DFT results

Formula	Case	Theory	Remark	Result
a single Zr adatom at a close-packed step of Ir(100)	-	r²SCAN+rVV10	-	distance to the nearest Ir atom (at the step's foot) 2.62 Å; Bader charge (at the step's foot) 1.65 e; magnitude of its Hirshfeld spin moment (at the step's foot) 0.00 μB
tin at the coincidence-lattice interface of rhodium (111) with the nitrogen-terminated (111) face of TiN	one solute atom per 1.00 nm², matched at 16:13 surface cells, rotated by 13.9°, TiN strained by -0.4% and -0.4%	DFT (PBEsol)	the same calculation in r2SCAN missed its lab check; an idealized interface, with no sites tried inside the TiN	Rice-Wang change in the work of separation per solute atom (negative if embrittling) (solute on the Rh fracture surface) -1.38 eV
AlN	nearest-neighbor Ga_Al–Hf_Al pair, charge -1	r2SCAN meta-GGA	such values missed their lab check, which had only other elements	initial-state Al 2p binding-energy shift from the perfect crystal (mean over 2 atoms 2.7 Å from the defect's centre) -0.42 eV; initial-state Al 2p binding-energy shift from the perfect crystal (mean over 2 atoms 2.9 Å from the defect's centre) -0.70 eV; initial-state Al 2p binding-energy shift from the perfect crystal (mean over 2 atoms 3.4 Å from the defect's centre) -0.35 eV; initial-state Al 2p binding-energy shift from the perfect crystal (one atom 3.7 Å from the defect's centre) -0.59 eV; initial-state Al 2p binding-energy shift from the perfect crystal (one atom 3.9 Å from the defect's centre) -0.59 eV
the reaction Al(N(CH3)2)2* → Al(N(CH3)2)* + N(CH3)2* on Al/Rh-terminated RhAl(110) precovered with 11.9 Al per nm²	1.01 nm² cell	optB88-vdW//rev-vdW-DF2	the same calculation in rev-vdW-DF2 missed its lab check on clean surfaces' barriers	activation barrier from the adsorbed reactant 0.87 eV; reverse activation barrier from the separately adsorbed products 1.02 eV; energy of the transition state less that on the clean surface, both relative to the gas 0.43 eV
CH3 adsorbed on the MeCp-precovered Rh(211) surface (1.7 MeCp/nm²)	1.78 nm² cell	r²SCAN+rVV10//rev-vdW-DF2	the same calculation in rev-vdW-DF2 missed its lab check on clean surfaces; the layer has a lower arrangement that the search missed; the slab's lower magnetic state isn't used; the clean surface's cell may differ in width	change in adsorption energy from the clean surface (positive if weaker) -0.01 eV
amorphous indium zinc oxide with an atomic In:Zn ratio of 2:1	In atom (neighbours O at 2.14, 2.18, 2.19, 2.20, 2.26 and 2.28 Å; nearest metal In at 2.95 Å), defect-free, quenched sample 6	r2SCAN meta-GGA	not checked against measurements; a learned potential made the glass	initial-state In 1s binding-energy shift (relative to its element's mean in the defect-free film) -0.15 eV
the reaction CH3CH2I* → C2H5* + I* on Mo(110) precovered with 10.7 O per nm²	1.12 nm² cell	harmonic transition-state theory on RPBE//rev-vdW-DF2	the layer has a lower arrangement that the search missed; the barrier may be too high, as the path starts above the reactants' lowest state; the layer rearranges into a higher form than its reference, and a lower one may exist	log10 of the forward rate constant in s⁻¹ (200 °C) 0.6; log10 of the forward rate constant in s⁻¹ (300 °C) 2.9; log10 of the forward rate constant in s⁻¹ (400 °C) 4.4; log10 of the backward rate constant in s⁻¹ (300 °C, per site at unit coverages) -4.9
single tin adatom at a close-packed step of Ta(110)	-	transition-state theory on RPBE with PBEsol's prefactor	the same calculation in r2SCAN+rVV10 missed its lab check on barriers	rate per path of hopping along the step's foot (25 °C) 5.6e+06 s⁻¹; rate per path of hopping along the step's foot (100 °C) 7.4e+07 s⁻¹; rate per path of hopping along the step's foot (250 °C) 1.4e+09 s⁻¹; rate per path of hopping along the step's foot (400 °C) 7.1e+09 s⁻¹